Computed values

At the DD-PBE0 on HSE06 geometries level, the N_B–Hᵢ complex in h-boron nitride (P6₃/mmc) (at the measured lattice, charge -2, spin 1/2, about C1 symmetry, nucleus: B with 4 N at 1.53 to 1.56 Å, 1.56 Å from the atom with the most spin) shows an isotropic ¹¹B hyperfine coupling constant of -12.8 MHz, an A_dip(¹¹B) (A∥ = A_iso + 2A_dip) of 1.99 MHz, a ¹¹B quadrupolar coupling constant CQ of 0.74 MHz and a Voronoi spin population of the atom of 0.000 electrons.